First-principles data

* wurtzite AlN (P63mc), Ca on Al's site next to interstitial H, charge +1, C1 symmetry: HSE06 at r²SCAN's lattice hydrogen–nitrogen bond distance in the defect center 1.023 Å, H···N distance from the defect H atom to the nearest acceptor it points toward 2.108 Å
* h-BN, Mg–H defect pair (Mg_B–H_i), at the measured lattice, charge +1, C1 but nearly Cs symmetry: RPBE hydrogen–nitrogen bond distance in the defect center 1.021 Å, H···N distance from the defect H atom to the nearest acceptor it points toward 2.195 Å